Calculated properties

We ran DFT-PBE on silver (Ag) (space group C2/m) and found that its mean distance from Ag to its 12 nearest neighbours is 2.932 Å.